Calculated properties

wurtzite AlN, Hf_Al–Hf_Al, charge +1, spin 1/2, about Cs symmetry, nucleus: Al with 4 N at 1.88 to 1.90 Å, 5.34 Å from the atom with the most spin; PBEsol on HSE06 geometries (remark: the isotropic part lacks core polarization); isotropic component of the aluminum-27 hyperfine interaction 14.3 MHz; b(²⁷Al) = (A∥ − A_iso)/2 0.70 MHz